Relaxed structures from a DFT study of Pd on Ga's site in GaAs (F-43m)

They can include metastable forms and reference structures, such as a clean host or a free molecule. Learned potentials proposed many of the starting structures, and made any amorphous part.

A periodic cell (As128Ga127Pd, charge +1, net moment 2 μB), relaxed in r2SCAN:
256
Lattice="-11.3357 11.3357 11.3357 11.3357 -11.3357 11.3357 11.3357 11.3357 -11.3357" pbc="T T T"
As 9.9 12.692 -9.899
Ga 11.329 8.535 -8.505
Ga 8.465 11.323 -8.466
As 7.082 7.088 -7.082
As 12.755 7.102 -7.09
As 9.91 9.922 -7.069
As 7.061 12.759 -7.062
Ga 5.665 5.666 -5.666
Ga 11.329 5.678 -5.672
Ga 8.493 8.497 -5.655
Ga 5.651 11.328 -5.651
Ga 8.499 14.166 -5.66
As 7.088 4.252 -4.253
As 12.751 4.258 -4.257
As 4.247 7.078 -4.247
As 9.917 7.086 -4.245
As 7.077 9.917 -4.242
As 4.241 12.756 -4.241
As 9.916 12.752 -4.243
Ga 11.333 2.837 -2.839
Ga 2.829 5.658 -2.83
Ga 8.501 5.665 -2.83
Ga 14.165 5.67 -2.834
Ga 5.66 8.496 -2.827
Ga 11.335 8.503 -2.829
Ga 2.827 11.333 -2.827
Ga 8.496 11.336 -2.828
Ga 5.663 14.172 -2.831
Ga 2.832 17.017 -2.832
As 4.246 4.234 -1.42
As 15.58 4.249 -1.417
As 9.92 4.251 -1.417
As 1.414 7.075 -1.414
As 7.078 7.078 -1.416
As 12.752 7.085 -1.415
As 4.245 9.916 -1.414
As 9.914 9.918 -1.415
As 1.414 12.756 -1.414
As 7.078 12.755 -1.414
As 4.245 15.595 -1.416
As 1.412 18.445 -1.413
Pd -0.001 0 0
Ga 5.679 0 0
Ga 11.335 0 0
Ga 16.991 0 0
Ga 2.83 2.801 0.005
Ga 8.506 2.833 0
Ga 14.164 2.833 0
Ga 19.84 2.8 -0.005
Ga -0.001 5.653 0
Ga 5.663 5.658 0.006
Ga 11.335 5.668 0
Ga 17.007 5.658 -0.006
Ga 2.83 8.496 0
Ga 8.496 8.499 0.002
Ga -0.001 11.336 0
Ga 5.661 11.336 0
Ga 2.83 14.175 0
Ga 8.496 14.173 -0.002
Ga -0.001 17.018 0
As 1.435 -1.356 1.435
As 7.092 -1.416 1.419
As 12.75 -1.418 1.421
As 18.404 -1.414 1.425
As 4.266 1.414 1.425
As 9.92 1.418 1.421
As 15.578 1.416 1.419
As 1.412 4.226 1.413
As 7.09 4.25 1.418
As 18.425 4.234 1.42
As 12.75 4.251 1.417
As -1.415 7.075 1.415
As 4.245 7.076 1.416
As 9.918 7.085 1.415
As 15.592 7.077 1.416
As 1.414 9.915 1.414
As 7.078 9.917 1.414
As -1.415 12.756 1.414
As 4.245 12.755 1.414
As 9.914 12.754 1.415
As 1.414 15.596 1.415
As -1.413 18.445 1.412
Ga 5.675 -2.831 2.836
Ga 11.333 -2.837 2.839
Ga 16.99 -2.838 2.842
Ga 8.507 0 2.839
Ga 14.163 0 2.839
Ga 0.005 2.801 2.831
Ga 5.68 2.838 2.842
Ga 11.337 2.837 2.839
Ga 16.995 2.831 2.836
Ga -2.831 5.658 2.83
Ga 2.832 5.654 2.833
Ga 8.505 5.67 2.835
Ga 14.169 5.665 2.83
Ga -0.001 8.496 2.831
Ga 5.663 8.499 2.831
Ga 11.335 8.503 2.829
Ga -2.828 11.333 2.828
Ga 2.827 11.338 2.828
Ga 8.496 11.335 2.828
Ga -0.001 14.175 2.831
Ga 5.66 14.175 2.827
Ga -2.833 17.017 2.832
Ga 2.829 17.013 2.83
Ga 2.869 0.013 2.87
As -1.421 4.234 4.247
As -4.248 7.078 4.248
As 1.415 7.076 4.246
As 7.082 7.083 4.247
As 12.753 7.086 4.246
As -1.415 9.916 4.246
As 4.241 9.915 4.241
As 9.916 9.919 4.243
As -4.242 12.756 4.242
As 1.413 12.755 4.246
As 7.077 12.754 4.242
As -1.417 15.595 4.245
As 4.247 15.593 4.248
As 7.088 -4.252 4.253
As 12.751 -4.258 4.257
As 4.273 -1.423 4.274
As 9.921 -1.419 4.257
As 15.577 -1.419 4.258
As 1.424 1.414 4.267
As 7.093 1.419 4.258
As 12.749 1.419 4.257
As 4.253 4.248 4.254
As 9.919 4.258 4.257
As 15.582 4.252 4.253
Ga 5.665 -5.666 5.666
Ga 2.835 -2.831 5.676
Ga 8.504 -2.837 5.672
Ga 14.162 -2.839 5.675
Ga -0.001 0 5.68
Ga 5.683 0.007 5.684
Ga 11.335 0 5.674
Ga 2.841 2.838 5.681
Ga 8.508 2.839 5.675
Ga 14.166 2.837 5.672
Ga -5.666 5.666 5.666
Ga 0.005 5.658 5.664
Ga 5.669 5.67 5.67
Ga 11.341 5.677 5.672
Ga -2.828 8.496 5.661
Ga 2.83 8.499 5.664
Ga 8.499 8.505 5.66
Ga -5.652 11.328 5.652
Ga -0.001 11.336 5.662
Ga 5.651 11.343 5.652
Ga -2.832 14.172 5.664
Ga 2.826 14.175 5.661
Ga 8.493 14.174 5.655
As 4.252 -4.252 7.089
As 9.919 -4.26 7.09
As 1.418 -1.416 7.093
As 7.093 -1.421 7.094
As 12.749 -1.42 7.09
As 4.257 1.419 7.094
As 9.921 1.419 7.09
As 1.417 4.25 7.09
As -4.254 4.252 7.089
As 7.087 4.257 7.088
As 12.751 4.26 7.09
As -7.083 7.088 7.082
As -1.416 7.078 7.079
As 4.246 7.083 7.083
As 9.915 7.101 7.089
As -4.243 9.917 7.078
As 1.414 9.917 7.079
As 7.061 9.912 7.062
As 9.91 12.749 7.069
As -7.063 12.759 7.062
As -1.415 12.755 7.079
As 4.242 12.754 7.078
As 7.082 15.583 7.082
Ga 8.503 -5.682 8.503
Ga 5.671 -2.837 8.505
Ga 11.335 -2.84 8.505
Ga 2.838 0 8.508
Ga 8.507 0.002 8.508
Ga 0 2.833 8.507
Ga 5.674 2.839 8.509
Ga 11.335 2.839 8.505
Ga -2.831 5.665 8.501
Ga 2.834 5.67 8.506
Ga 8.505 5.678 8.506
Ga -5.656 8.497 8.494
Ga 0.001 8.499 8.497
Ga 5.659 8.505 8.5
Ga 11.34 8.535 8.504
Ga -8.467 11.323 8.466
Ga -2.829 11.336 8.497
Ga 2.827 11.335 8.497
Ga 8.465 11.348 8.466
Ga -5.66 14.166 8.5
Ga 5.654 14.174 8.494
As 9.923 -7.11 9.923
As 7.09 -4.26 9.92
As 4.256 -1.419 9.922
As 9.921 -1.421 9.921
As 1.42 1.418 9.921
As 7.089 1.419 9.922
As -1.418 4.251 9.921
As 4.256 4.258 9.92
As 9.92 4.26 9.921
As -4.246 7.086 9.918
As 1.414 7.085 9.919
As 7.088 7.101 9.916
As -7.07 9.922 9.911
As -1.415 9.918 9.915
As 4.242 9.919 9.917
As 9.899 9.978 9.9
As -9.9 12.693 9.901
As 7.069 12.749 9.911
As -4.244 12.752 9.917
As 1.414 12.754 9.915
Ga 2.838 -2.837 11.334
Ga 8.504 -2.84 11.336
Ga -0.001 0 11.336
Ga 5.673 0 11.336
Ga 2.838 2.837 11.338
Ga 8.505 2.839 11.336
Ga -5.673 5.678 11.33
Ga -0.001 5.668 11.336
Ga 5.671 5.677 11.342
Ga -8.506 8.535 11.33
Ga -2.83 8.503 11.335
Ga 2.828 8.503 11.336
Ga 8.504 8.535 11.341
As 7.089 -1.42 12.75
As 4.256 1.419 12.75
As 1.42 -1.418 12.75
As -4.257 4.258 12.751
As 1.416 4.251 12.751
As 7.089 4.26 12.752
As -7.091 7.102 12.756
As -1.416 7.085 12.753
As 4.245 7.086 12.753
Ga 5.674 -2.84 14.163
Ga 2.838 0 14.164
Ga -0.001 2.833 14.165
Ga 5.671 2.837 14.167
Ga -2.835 5.67 14.166
Ga 2.829 5.665 14.17
As 4.257 -1.419 15.578
As 1.418 1.416 15.579
As -1.418 4.249 15.581
As 4.252 4.252 15.583
Ga 2.841 -2.838 16.991
Ga -0.001 0 16.992
Ga 2.835 2.831 16.995
Ga -0.007 5.658 17.008
As 1.424 -1.414 18.405
As 1.419 4.234 18.425
Ga -0.006 2.8 19.841

A periodic cell (As128Ga127Pd, net moment 3 μB), relaxed in r2SCAN:
256
Lattice="-11.3357 11.3357 11.3357 11.3357 -11.3357 11.3357 11.3357 11.3357 -11.3357" pbc="T T T"
Ga 11.341 8.505 -8.505
Ga 8.504 11.342 -8.505
As 7.085 7.086 -7.086
As 12.755 7.081 -7.081
As 9.919 9.919 -7.089
As 7.08 12.755 -7.08
Ga 5.668 5.669 -5.669
Ga 11.334 5.666 -5.665
Ga 8.503 8.503 -5.67
Ga 5.665 11.334 -5.665
As 7.086 4.252 -4.252
As 4.251 7.086 -4.252
As 9.918 7.085 -4.251
As 7.085 9.919 -4.251
As 12.753 4.249 -4.249
As 4.249 12.753 -4.249
Ga 5.668 2.835 -2.835
Ga 11.334 2.833 -2.833
Ga 17.005 2.832 -2.832
Ga 2.834 5.669 -2.835
Ga 8.502 5.668 -2.834
Ga 14.169 5.667 -2.833
Ga 5.668 8.502 -2.834
Ga 11.336 8.502 -2.835
Ga 2.832 11.335 -2.833
Ga 8.501 11.337 -2.835
Ga 5.667 14.17 -2.833
Ga 2.832 17.006 -2.832
As 1.415 1.416 -1.415
As 7.083 1.417 -1.416
As 12.753 1.417 -1.416
As 18.424 1.416 -1.416
As 4.254 4.255 -1.419
As 9.918 4.251 -1.417
As 15.586 4.25 -1.417
As 1.416 7.084 -1.416
As 7.086 7.086 -1.417
As 12.752 7.085 -1.417
As 4.25 9.919 -1.417
As 9.919 9.919 -1.418
As 1.416 12.754 -1.416
As 7.084 12.752 -1.417
As 4.25 15.587 -1.417
As 1.416 18.425 -1.416
Pd 0 0 0
Ga 5.663 0 0
Ga 11.335 0 0
Ga 17.007 0 0
Ga 2.83 2.831 -0.006
Ga 8.5 2.834 -0.001
Ga 14.17 2.834 0.001
Ga -0.001 5.664 0
Ga 5.669 5.67 0.001
Ga 11.335 5.668 0
Ga 2.833 8.501 -0.001
Ga 8.502 8.503 0.001
Ga -0.001 11.336 0
Ga 5.667 11.336 0
Ga 2.833 14.171 0.001
Ga -0.001 17.008 0
As 1.415 -1.416 1.416
As 7.083 -1.417 1.417
As 12.753 -1.417 1.417
As 18.424 -1.416 1.416
As -1.416 1.416 1.416
As 4.246 1.416 1.416
As 9.917 1.417 1.417
As 15.587 1.417 1.417
As 1.416 4.247 1.416
As 7.084 4.25 1.417
As 12.752 4.251 1.417
As -1.417 7.084 1.417
As 4.25 7.084 1.417
As 9.918 7.085 1.417
As 1.416 9.918 1.417
As 7.084 9.919 1.417
As -1.417 12.754 1.417
As 4.25 12.753 1.417
As 1.416 15.588 1.417
As -1.417 18.425 1.416
Ga 5.668 -2.835 2.835
Ga 11.334 -2.833 2.833
Ga 17.005 -2.832 2.832
Ga 2.83 -0.006 2.831
Ga 8.5 -0.001 2.834
Ga 14.17 0.001 2.834
Ga -0.007 2.831 2.831
Ga 5.665 2.832 2.832
Ga 11.336 2.833 2.833
Ga 17.002 2.835 2.835
Ga -2.835 5.669 2.835
Ga 2.832 5.666 2.832
Ga 8.501 5.667 2.833
Ga 14.168 5.668 2.834
Ga -0.001 8.501 2.834
Ga 5.667 8.502 2.833
Ga 11.334 8.502 2.835
Ga -2.833 11.335 2.833
Ga 2.832 11.336 2.833
Ga 8.501 11.335 2.835
Ga 0 14.171 2.834
Ga 5.668 14.169 2.834
Ga -2.833 17.006 2.832
Ga 2.834 17.003 2.835
As 12.753 -4.249 4.249
As 1.416 1.416 4.247
As 4.249 4.25 4.25
As 9.918 4.249 4.249
As 7.083 7.084 4.25
As 4.249 9.918 4.249
As -4.25 12.753 4.249
As 7.086 -4.252 4.252
As 4.254 -1.42 4.255
As 9.918 -1.417 4.251
As 15.586 -1.417 4.25
As 7.084 1.417 4.25
As 12.752 1.417 4.251
As -1.42 4.255 4.255
As 15.585 4.252 4.252
As -4.253 7.086 4.252
As 1.416 7.084 4.25
As 12.752 7.085 4.252
As -1.417 9.919 4.251
As 9.918 9.919 4.252
As 1.416 12.753 4.251
As 7.085 12.753 4.252
As -1.417 15.587 4.25
As 4.251 15.585 4.252
Ga 5.668 -5.669 5.669
Ga 11.334 -5.666 5.666
Ga 2.834 -2.835 5.669
Ga 8.502 -2.834 5.669
Ga 14.169 -2.833 5.667
Ga -0.001 0 5.664
Ga 5.669 0.001 5.67
Ga 11.335 0 5.668
Ga -2.835 2.835 5.669
Ga 2.832 2.832 5.666
Ga 8.501 2.833 5.667
Ga 14.168 2.834 5.669
Ga -5.669 5.669 5.669
Ga 0.001 5.67 5.67
Ga 5.666 5.667 5.667
Ga 11.336 5.666 5.666
Ga -2.835 8.502 5.669
Ga 2.833 8.502 5.667
Ga 8.5 8.501 5.667
Ga -5.666 11.334 5.666
Ga -0.001 11.336 5.668
Ga 5.665 11.337 5.666
Ga -2.834 14.17 5.667
Ga 2.833 14.169 5.669
As 7.085 -7.086 7.086
As 12.755 -7.081 7.081
As 4.251 -4.252 7.086
As 9.918 -4.251 7.086
As 1.416 -1.417 7.084
As 7.086 -1.418 7.087
As 12.752 -1.417 7.085
As -1.417 1.417 7.084
As 4.25 1.417 7.084
As 9.918 1.417 7.085
As 7.083 4.249 7.084
As -4.253 4.252 7.086
As 1.416 4.25 7.084
As 12.752 4.251 7.086
As -7.086 7.086 7.086
As -1.418 7.086 7.087
As 4.249 7.084 7.084
As 9.916 7.081 7.081
As -4.252 9.919 7.086
As 1.416 9.919 7.085
As 7.08 9.916 7.081
As -7.081 12.755 7.081
As -1.418 12.752 7.085
As 4.251 12.753 7.086
Ga 11.341 -8.505 8.505
Ga 8.503 -5.67 8.504
Ga 5.668 -2.834 8.503
Ga 11.336 -2.835 8.502
Ga 2.833 -0.001 8.501
Ga 8.502 0.001 8.503
Ga -0.001 2.834 8.501
Ga 5.667 2.833 8.502
Ga 11.334 2.835 8.502
Ga -2.835 5.668 8.503
Ga 2.833 5.667 8.502
Ga 8.5 5.667 8.501
Ga -5.671 8.503 8.504
Ga 0 8.503 8.503
Ga 5.667 8.501 8.501
Ga 11.329 8.505 8.505
Ga -8.506 11.342 8.505
Ga -2.836 11.337 8.502
Ga 2.834 11.335 8.502
Ga 8.505 11.33 8.505
As 9.919 -7.089 9.92
As 7.085 -4.251 9.919
As 4.25 -1.417 9.919
As 9.919 -1.418 9.919
As 1.416 1.417 9.918
As 7.084 1.417 9.919
As 4.249 4.249 9.918
As -1.417 4.251 9.919
As 9.918 4.252 9.919
As -4.252 7.085 9.919
As 1.416 7.085 9.919
As 7.08 7.081 9.916
As -7.089 9.919 9.92
As -1.418 9.919 9.919
As 4.252 9.919 9.919
As 9.92 9.92 9.92
Ga 8.504 -8.505 11.342
Ga 5.665 -5.666 11.335
Ga 2.832 -2.833 11.335
Ga 8.501 -2.835 11.337
Ga -0.001 0 11.336
Ga 5.667 0 11.336
Ga -2.833 2.833 11.335
Ga 2.832 2.833 11.337
Ga 8.501 2.835 11.335
Ga -5.666 5.666 11.335
Ga -0.001 5.668 11.336
Ga 5.665 5.666 11.337
Ga -8.506 8.505 11.342
Ga -2.836 8.502 11.337
Ga 2.834 8.502 11.335
Ga 8.504 8.505 11.33
As 7.08 -7.081 12.755
As 4.249 -4.249 12.753
As 1.416 -1.417 12.754
As 7.084 -1.417 12.753
As -1.417 1.417 12.754
As 4.25 1.417 12.753
As -4.25 4.249 12.753
As 1.416 4.251 12.753
As 7.085 4.251 12.753
As -7.081 7.081 12.755
As -1.418 7.085 12.753
As 4.251 7.085 12.753
Ga 5.667 -2.833 14.17
Ga 2.833 0.001 14.171
Ga 0 2.834 14.171
Ga 5.668 2.834 14.169
Ga -2.834 5.667 14.17
Ga 2.833 5.668 14.169
As 4.25 -1.417 15.587
As 1.416 1.417 15.588
As -1.417 4.25 15.587
As 4.251 4.252 15.585
Ga 2.832 -2.832 17.006
Ga -0.001 0 17.008
Ga -2.833 2.832 17.006
Ga 2.834 2.835 17.003
As 1.416 -1.416 18.425
As -1.417 1.416 18.425

A periodic cell (As128Ga127Pd, charge -1, net moment 2 μB), relaxed in r2SCAN:
256
Lattice="-11.3357 11.3357 11.3357 11.3357 -11.3357 11.3357 11.3357 11.3357 -11.3357" pbc="T T T"
Ga 8.516 11.338 -8.486
As 9.926 9.914 -7.077
As 7.089 12.757 -7.081
Ga 5.671 5.661 -5.663
Ga 8.504 8.495 -5.663
Ga 14.166 8.495 -5.672
Ga 5.671 11.338 -5.666
As 9.919 7.074 -4.251
As 15.581 7.077 -4.255
As 12.745 9.914 -4.258
As 4.251 7.084 -4.25
As 7.086 9.918 -4.25
As 4.254 12.756 -4.25
Ga 5.671 2.834 -2.832
Ga 2.833 5.67 -2.831
Ga 8.5 5.655 -2.833
Ga 14.162 5.655 -2.841
Ga 5.667 8.502 -2.831
Ga 11.331 8.495 -2.837
Ga 2.836 11.339 -2.831
Ga 8.502 11.338 -2.835
Ga 5.674 14.178 -2.836
Ga 2.836 17.006 -2.834
As 1.417 1.421 -1.413
As 18.424 1.417 -1.412
As 9.922 4.24 -1.421
As 15.584 4.246 -1.418
As 4.25 4.252 -1.415
As 1.416 7.087 -1.415
As 7.085 7.081 -1.417
As 12.747 7.077 -1.422
As 4.25 9.919 -1.415
As 9.917 9.918 -1.419
As 1.417 12.751 -1.415
As 7.085 12.755 -1.417
As 4.252 15.588 -1.417
As 1.417 18.42 -1.416
Ga 0.001 0.002 0.004
Ga 5.67 0.003 -0.003
Ga 17.036 -0.003 0.033
Ga 2.831 2.843 0.007
Ga 8.5 2.834 -0.003
Ga 14.165 2.829 0.001
Ga 5.662 5.673 0.005
Ga 11.33 5.661 -0.003
Ga 16.998 5.663 -0.005
Ga 2.825 8.512 0.009
Ga 8.499 8.502 0
Ga 14.16 8.497 -0.007
Ga -0.005 11.337 0.008
Ga 5.664 11.339 0.003
Ga 2.835 14.17 0.004
Ga 0.004 16.997 0.004
As 1.417 -1.418 1.419
As 7.085 -1.417 1.415
As 12.755 -1.417 1.417
As 18.445 -1.421 1.442
As -1.414 1.422 1.422
As 4.25 1.42 1.418
As 9.918 1.416 1.415
As 15.591 1.417 1.421
As 12.749 4.249 1.418
As 18.418 4.249 1.415
As 1.417 4.265 1.424
As 7.082 4.252 1.417
As 4.246 7.093 1.421
As 9.917 7.084 1.416
As 15.575 7.079 1.411
As 1.408 9.922 1.426
As 7.082 9.919 1.418
As 12.75 9.919 1.414
As 4.245 12.75 1.423
As 1.412 15.576 1.421
As -1.413 18.413 1.422
As 4.25 18.417 1.418
Ga 11.336 -2.832 2.832
Ga 17.011 -2.838 2.843
Ga 2.832 0.003 2.835
Ga 8.499 0.003 2.832
Ga 14.171 -0.002 2.833
Ga -0.001 2.846 2.838
Ga 5.66 2.843 2.837
Ga 11.332 2.832 2.833
Ga 17.003 2.834 2.836
Ga 8.499 5.67 2.835
Ga 14.163 5.665 2.833
Ga -0.05 8.536 2.844
Ga 5.658 8.512 2.843
Ga 11.334 8.502 2.833
Ga 8.499 11.339 2.832
Ga 5.664 14.17 2.833
Ga -2.827 16.99 2.841
Ga 2.834 16.991 2.833
Ga 0.004 19.831 2.837
Ga 2.816 5.701 2.852
Ga 2.807 11.351 2.86
Ga 0.012 14.132 2.856
As 9.916 -1.416 4.25
As 9.917 9.92 4.249
As -1.487 9.975 4.182
As 7.083 -4.252 4.25
As 12.752 -4.249 4.252
As 4.248 -1.418 4.25
As 15.59 -1.417 4.253
As 1.416 1.423 4.252
As 7.08 1.421 4.25
As 12.751 1.415 4.25
As 15.581 4.249 4.251
As -1.416 4.266 4.253
As 4.243 4.265 4.251
As 9.917 4.251 4.251
As 1.404 7.133 4.263
As 7.082 7.087 4.251
As 12.751 7.086 4.251
As 4.241 9.922 4.259
As 1.37 12.708 4.298
As 7.082 12.751 4.251
As -1.418 15.568 4.251
As 4.246 15.576 4.255
As -4.247 18.413 4.256
As 1.416 18.409 4.252
Ga -2.825 8.536 5.618
Ga 11.335 -5.667 5.668
Ga 8.5 -2.834 5.667
Ga 14.171 -2.833 5.669
Ga -0.001 0.003 5.668
Ga 5.663 0.002 5.667
Ga 11.335 -0.002 5.668
Ga -2.831 2.846 5.668
Ga 2.83 2.846 5.669
Ga 8.503 2.832 5.669
Ga 14.167 2.832 5.668
Ga -0.001 5.698 5.668
Ga 5.671 5.668 5.674
Ga 11.335 5.668 5.668
Ga 16.999 5.668 5.663
Ga 2.824 8.536 5.718
Ga 8.499 8.504 5.669
Pd -0.001 11.198 5.668
Ga -5.66 11.337 5.663
Ga 5.659 11.337 5.673
Ga 11.335 11.334 5.668
Ga -2.813 14.132 5.681
Ga 2.812 14.132 5.655
Ga 8.5 14.168 5.665
Ga -0.001 16.981 5.668
Ga 5.664 16.997 5.663
As -1.371 12.708 7.038
As 12.752 -7.084 7.086
As 9.918 -4.249 7.084
As 7.081 -1.417 7.083
As 12.754 -1.416 7.086
As -1.417 1.423 7.084
As 4.245 1.422 7.081
As 9.919 1.415 7.086
As 7.089 4.249 7.085
As -4.245 4.265 7.085
As 1.414 4.266 7.083
As 12.753 4.251 7.085
As -7.083 7.087 7.085
As -1.405 7.133 7.073
As 4.261 7.081 7.091
As 9.919 7.086 7.085
As -4.242 9.922 7.077
As 7.084 9.918 7.088
As 4.25 12.748 7.098
As -7.083 12.751 7.085
As 9.917 12.75 7.084
As -4.247 15.576 7.081
As 1.417 15.568 7.085
As 1.486 9.975 7.155
Ga 8.5 -5.67 8.496
Ga 5.66 -2.838 8.493
Ga 11.334 -2.832 8.504
Ga 2.818 0.002 8.487
Ga 8.499 -0.002 8.503
Ga 0 2.846 8.499
Ga 5.668 2.834 8.5
Ga 11.338 2.832 8.504
Ga -2.817 5.701 8.484
Ga 2.839 5.673 8.508
Ga 8.507 5.665 8.503
Ga -5.659 8.512 8.493
Ga 0.049 8.536 8.492
Ga 5.676 8.495 8.513
Ga 11.336 8.502 8.504
Ga -8.5 11.339 8.504
Ga 8.5 11.334 8.504
Ga -2.808 11.351 8.476
Ga -0.014 14.132 8.481
Ga 5.668 14.165 8.498
Ga 2.894 11.309 8.562
As 9.918 -7.087 9.914
As 7.078 -4.257 9.908
As 4.225 -1.421 9.894
As 9.916 -1.417 9.92
As 1.412 1.422 9.914
As 7.079 1.417 9.915
As 4.252 4.249 9.921
As 9.921 4.249 9.918
As -1.418 4.265 9.912
As -4.247 7.093 9.915
As 1.422 7.081 9.93
As 7.095 7.079 9.926
As -7.083 9.919 9.919
As -1.409 9.922 9.91
As 9.92 9.919 9.923
As -4.246 12.75 9.914
As 1.429 12.748 9.919
As 4.305 9.907 9.974
Ga 8.503 -8.501 11.336
Ga 11.33 -5.667 11.332
Ga 8.49 -2.84 11.327
Ga -0.002 0.002 11.332
Ga 5.634 -0.003 11.303
Ga -2.832 2.843 11.329
Ga 2.832 2.834 11.336
Ga 8.505 2.829 11.336
Ga -5.663 5.673 11.331
Ga 0.005 5.669 11.339
Ga 5.672 5.663 11.341
Ga -8.5 8.502 11.336
Ga -2.826 8.512 11.327
Ga 2.844 8.495 11.345
Ga 8.51 8.497 11.344
Ga 0.004 11.337 11.328
As 9.912 -4.254 12.742
As 7.03 -1.428 12.698
As -1.418 1.421 12.749
As 4.246 1.417 12.748
As 9.905 1.413 12.753
As 1.416 4.249 12.758
As 7.086 4.246 12.755
As -4.251 4.252 12.751
As -1.417 7.087 12.751
As 4.257 7.079 12.764
Ga 8.441 -0.026 14.11
Ga 8.496 -5.662 14.164
Ga 5.658 -2.84 14.159
Ga 2.834 -0.002 14.168
Ga 0 2.832 14.172
Ga 5.667 2.829 14.174
Ga -2.834 5.67 14.167
Ga 2.835 5.665 14.175
Ga -5.668 8.502 14.167
As 7.073 -4.254 15.581
As 4.251 -1.417 15.584
As 1.417 1.415 15.588
As 7.084 1.413 15.574
As 4.249 4.249 15.589
As -1.417 4.251 15.586
Ga 2.836 -2.832 17.003
Ga 2.835 2.832 17.007
As 1.418 -1.416 18.423
As -4.25 4.249 18.418
Ga -0.001 2.832 19.836
